## Cs2MgSnS4 (space group I-42m)
r2SCAN results
bulk modulus: 24 GPa

## Ga5As4Sb (space group #82)
PET-OMat-S+D3(BJ) (machine-learned potential) results
bulk modulus: 62 GPa

## Mg4AgGa5 (space group P4/mmm)
PET-MAD-S 1.6 (machine-learned potential) results
bulk modulus: 58 GPa

## ZrHfN2 (space group #187)
HSE06 results
bulk modulus: 274 GPa

## In2AuAgTe8 (space group #2)
PBEsol results
bulk modulus: 48 GPa

## Cu3AgGa4O8 (space group R-3m)
PBEsol results
bulk modulus: 164 GPa

## NiB (space group Pnma)
r2SCAN results
bulk modulus: 275 GPa

## Al3N2As (space group #36)
PBEsol results
bulk modulus: 144 GPa

## SnTiSe4 (space group #13)
rVV10 results
bulk modulus: 36 GPa

## CdSn3Te4 (space group #65)
PBEsol results
bulk modulus: 50 GPa

## K2MgH3F (space group Immm)
PET-MAD-S 1.6 (machine-learned potential) results
bulk modulus: 28 GPa

## ZrCaP2 (space group #160)
PET-OMAD-S (machine-learned potential) results
bulk modulus: 82 GPa

## Y5SiSe5 (space group #12)
PBEsol results
bulk modulus: 66 GPa

## MoWC (space group #164)
PBEsol results
bulk modulus: 309 GPa

## Sn2Pb2S3Te (space group #2)
PBEsol results
remark: doubtful: it relaxed to a cell whose proportions differ from the given one's by over 8%
bulk modulus: 55 GPa

## Cr3RbCs2Se6 (space group #8)
r2SCAN results
bulk modulus: 47 GPa